First-principles data

Q: What does r2SCAN with HSE06 band edges give for a C substitutional on N in ordered Ga₀.₂₅Al₀.₇₅N (space group #8) (Wyck. 2a, frac. coords. 0.44 0 0.76, most defect-favoring growth limit)?
A: The E_form (EF at midgap) is 2.48 eV.

Q: What does r2SCAN+U give for the (010) surface of Ni3Se4O10Cl2 (space group C2/m) (ending in half a plane of NiCl2 over 3 O, from the bulk band edges)?
A: The valence band maximum below the vacuum level is 7.0 eV.

Task: estimate the PBE0 result for F on O's site next to Ti on Hf's site in monoclinic HfO2 (space group P21/c).
Answer: complex binding energy (positive means attraction) for (F_O–Ti_Hf)[+] formed from F_O[+] + Ti_Hf[0] 0.12 eV, complex binding energy (positive means attraction) for (F_O–Ti_Hf)[0] formed from F_O[+] + Ti_Hf[−] 0.57 eV and complex binding energy (positive means attraction) for (F_O–Ti_Hf)[−] formed from F_O[+] + Ti_Hf[2−] 0.95 eV

Task: estimate the HSE06 hybrid DFT result for an O–C defect pair (Oᵢ–C_N) in β-Si₃N₄ (remark: the host may rearrange around C_N–O_i(-3); the host may rearrange around O_i(-2)).
Answer: complex binding energy (positive means attraction) for Fermi energy at the conduction band edge -0.78 eV

Q: What does HSE06 hybrid DFT give for a Mg–F defect pair (Mg_Sc–F_O) in cubic Sc₂O₃ (remark: the host may rearrange around Mg_Sc(+1))?
A: The complex binding energy (positive means attraction) for Fermi level at the host's own trapped hole's level is -0.06 eV.

Q: What does HSE06 hybrid DFT give for the (001) surface of AgCuInGaTe4 (space group I-4) (ending in half a plane of Te over AgGa, from the bulk band edges)?
A: The valence band maximum below the vacuum level is 4.8 eV.

Task: estimate the r2SCAN+rVV10 with HSE06 band edges result for a F substitutional on Te in PbSnTe₂ (space group #160) (Wyck. 3a, frac. coords. 0 0 0.77, most defect-favoring growth limit).
Answer: E_form (EF at midgap) 1.04 eV

Task: estimate the r2SCAN meta-GGA result for a random alloy of Co0.5Ru0.5Ga (space group Pm-3m).
Answer: ⟨dNN(Co–Ga)⟩ 2.53 angstrom and ⟨dNN(Ru–Ga)⟩ 2.56 angstrom

Q: What does r2SCAN meta-GGA give for the (100) surface of Ba3In2O5F2 (space group I4/mmm) (ending in Ba3In2O5F2 over Ba3In2O5F2)?
A: The γ_surf is 0.9 J m⁻².

Q: What does r2SCAN+rVV10 with HSE06 band edges give for a La self-interstitial in La₄N₂Se₃ (space group #15) (remark: further charges may be stable)?
A: The number of unpaired electrons (q = +3) is 0.00 and the number of unpaired electrons (q = +2) is 1.

Q: What does r2SCAN meta-GGA give for a vacancy–Ga defect pair (V_O–Ga_Ge) in rutile GeO₂ (space group #136)?
A: The (+/−) defect level above the top of the valence band is 2.00 eV.

Q: What does r2SCAN with HSE06 band edges give for a F substitutional on O in ZnAlON (space group #26)?
A: The (+/0) defect level above the top of the valence band is 3.40 eV and the donor ionization energy (+/0) is 0.05 eV.